Computed values

Within r²SCAN+U, MgMn2P2O8 (P-1) (absolute temperature 300 K) is found to have a frequency below which heat is carried (50%) of 65 cm-1 and a frequency below which heat is carried (90%) of 183 cm-1.
BaRhP2O8 (C2/m) (absolute temperature 600 K) was studied in DFT (r2SCAN), where its frequency below which heat is carried (50%) equals 120 cm-1 and its frequency below which heat is carried (90%) equals 433 cm-1.
CeBa6O8 (Fm-3m) (absolute temperature 300 K) was studied in DFT (r2SCAN), where its frequency below which heat is carried (50%) equals 50 cm-1 and its frequency below which heat is carried (90%) equals 309 cm-1.
Within DFT (r2SCAN), Ag5BS4 (Pmmn) (at 300 K) is found to have a frequency below which heat is carried (50%) of 34 cm-1 and a frequency below which heat is carried (90%) of 189 cm-1.
MnP2O8 (C2/c) (absolute temperature 300 K) was studied in r²SCAN+U, where its frequency below which heat is carried (50%) equals 79 cm-1 and its frequency below which heat is carried (90%) equals 244 cm-1.
Nb5Ba2O9 (P4/mmm) (absolute temperature 600 K) was studied in DFT (r2SCAN), where its frequency below which heat is carried (50%) equals 105 cm-1 and its frequency below which heat is carried (90%) equals 376 cm-1.
HgCu2SiSe3S (Cm) (absolute temperature 300 K) was studied in DFT (r2SCAN), where its frequency below which heat is carried (50%) equals 23 cm-1 and its frequency below which heat is carried (90%) equals 78 cm-1.
Heusler MnCo2Si (Fm-3m) (absolute temperature 600 K) was studied in DFT (r2SCAN), where its frequency below which heat is carried (50%) equals 156 cm-1 and its frequency below which heat is carried (90%) equals 280 cm-1.
Within r²SCAN+U, PdNiO3 (R-3) (absolute temperature 300 K) is found to have a frequency below which heat is carried (50%) of 88 cm-1 and a frequency below which heat is carried (90%) of 166 cm-1.
Ag2AlTe3 (Cc) (at 300 K) was studied in r²SCAN+rVV10, where its frequency below which heat is carried (50%) equals 18 cm-1 and its frequency below which heat is carried (90%) equals 66 cm-1.
Sr2CdUO6 (P21/c) (at 300 K) was studied in DFT (r2SCAN), where its frequency below which heat is carried (50%) equals 50 cm-1 and its frequency below which heat is carried (90%) equals 416 cm-1.
Within DFT (r2SCAN), CaAl2SiO6 (Cc) (at 600 K) is found to have a frequency below which heat is carried (50%) of 94 cm-1 and a frequency below which heat is carried (90%) of 338 cm-1.
SrHo2S4 (Pnma) (at 300 K) was studied in DFT (r2SCAN), where its frequency below which heat is carried (50%) equals 42 cm-1 and its frequency below which heat is carried (90%) equals 104 cm-1.
CrB-type VB (Cmcm) (absolute temperature 600 K) was studied in DFT (r2SCAN), where its frequency below which heat is carried (50%) equals 177 cm-1 and its frequency below which heat is carried (90%) equals 279 cm-1.
Within DFT (r2SCAN), CdMgS2 (P3m1) (absolute temperature 300 K) is found to have a frequency below which heat is carried (50%) of 46 cm-1 and a frequency below which heat is carried (90%) of 137 cm-1.
TiCaF5 (C2/c) (absolute temperature 300 K) was studied in r²SCAN+U, where its frequency below which heat is carried (50%) equals 91 cm-1 and its frequency below which heat is carried (90%) equals 389 cm-1.
Within DFT (r2SCAN), Au2CaO4 (I4_1/a) (absolute temperature 600 K) is found to have a frequency below which heat is carried (50%) of 50 cm-1 and a frequency below which heat is carried (90%) of 138 cm-1.
Within r²SCAN+rVV10, Sn2Ca3S7 (P6_3) (absolute temperature 600 K) is found to have a frequency below which heat is carried (50%) of 42 cm-1 and a frequency below which heat is carried (90%) of 88 cm-1.
Within r²SCAN+U, Sr6YMnB6O18 (P-1) (absolute temperature 600 K) is found to have a frequency below which heat is carried (50%) of 57 cm-1 and a frequency below which heat is carried (90%) of 176 cm-1.
Within DFT (r2SCAN), IrSe2F (C2/m) (absolute temperature 300 K) is found to have a frequency below which heat is carried (50%) of 55 cm-1 and a frequency below which heat is carried (90%) of 121 cm-1.
Within r²SCAN+U, Cu2CoO3 (Pmmn) (at 300 K) is found to have a frequency below which heat is carried (50%) of 65 cm-1 and a frequency below which heat is carried (90%) of 221 cm-1.
Within r²SCAN+rVV10, NbP2S6 (P1) (absolute temperature 600 K) is found to have a frequency below which heat is carried (50%) of 44 cm-1 and a frequency below which heat is carried (90%) of 86 cm-1.
stannite SnBeCu2S4 (absolute temperature 300 K) was studied in DFT (r2SCAN), where its frequency below which heat is carried (50%) equals 40 cm-1 and its frequency below which heat is carried (90%) equals 74 cm-1.
Within DFT (r2SCAN), TiNaRbO3 (C2/c) (absolute temperature 300 K) is found to have a frequency below which heat is carried (50%) of 72 cm-1 and a frequency below which heat is carried (90%) of 448 cm-1.
Within r²SCAN+U, Mo2Y5O12 (Pmn2_1) (absolute temperature 300 K) is found to have a frequency below which heat is carried (50%) of 58 cm-1 and a frequency below which heat is carried (90%) of 150 cm-1.
Within DFT (r2SCAN), RhEuSr3O6 (R-3c) (absolute temperature 300 K) is found to have a frequency below which heat is carried (50%) of 64 cm-1 and a frequency below which heat is carried (90%) of 163 cm-1.
Within DFT (r2SCAN), CaZn2TeO6 (R3) (at 300 K) is found to have a frequency below which heat is carried (50%) of 60 cm-1 and a frequency below which heat is carried (90%) of 236 cm-1.
Within r²SCAN+rVV10, InSbTe3 (R3m) (absolute temperature 300 K) is found to have a frequency below which heat is carried (50%) of 29 cm-1 and a frequency below which heat is carried (90%) of 77 cm-1.
Within r²SCAN+U, NiSnB2O6 (R-3) (absolute temperature 600 K) is found to have a frequency below which heat is carried (50%) of 96 cm-1 and a frequency below which heat is carried (90%) of 232 cm-1.
Within r²SCAN+rVV10, InLiK2As2 (Cmce) (absolute temperature 300 K) is found to have a frequency below which heat is carried (50%) of 38 cm-1 and a frequency below which heat is carried (90%) of 82 cm-1.
Ga4MnZnS8 (C2) (absolute temperature 300 K) was studied in DFT (r2SCAN), where its frequency below which heat is carried (50%) equals 47 cm-1 and its frequency below which heat is carried (90%) equals 83 cm-1.
Within DFT (r2SCAN), Pt6Si5 (P2_1/m) (absolute temperature 600 K) is found to have a frequency below which heat is carried (50%) of 37 cm-1 and a frequency below which heat is carried (90%) of 106 cm-1.